Computed values

Ti2MnSeS5 [Cm, no. 8] / rVV10 / density of states within about 0.4 eV of the Fermi level 0.302 states/eV per atom / spin polarisation near the Fermi level -14.41 % / largest spin moment on one atom 2.755 μB / energy of mixing from Ti2MnSe6 and Ti2MnS6 in the C2/m structure -8.448 meV/atom
LaYOs4 [F-43m, no. 216], strontium substitutional on yttrium, 1 in 4 / GGA-PBEsol / density of states within about 0.4 eV of the Fermi level 1.109 states/eV per atom